We ran PET-OMAD-S (machine-learned potential) on Ti₃Ta₂N₄ (space group C2/m) (under 4 GPa) and found that its volume is 10.4 A^3/atom.